We ran SevenNet-0 (machine-learned potential) on LaLu₃O₆ (space group Pmn2₁, No. 31) and found that its volume is 12.9 Å³/atom.
When ordered InSe₂.₅S₀.₅ (space group P1, No. 1) is calculated with HSE06+D3(BJ), the volume is 26.5 Å³/atom.
We ran r²SCAN+D3(BJ) on Fr₄CuBr₃ (space group Cmmm, No. 65) and found that its volume is 50.7 Å³/atom.
When AuSbAs (space group P3m1, No. 156) is calculated with mBEEF, the volume is 21.3 Å³/atom.
When Mg2WCu3 (space group P4/mmm) is calculated with SOGGA, the volume is 14.2 Å³/atom.
When InGaTe₂S (space group Cm, No. 8) is calculated with rVV10, the volume is 30.0 Å³/atom.
When RbTaN₂ (space group R3̄m, No. 166) is calculated with SevenNet-0 (machine-learned potential), the volume is 15.0 Å³/atom.
We ran SevenNet-l3i5 (machine-learned potential) on MgGdCu₂ (space group Fm3̄m, No. 225) and found that its volume is 18.6 Å³/atom.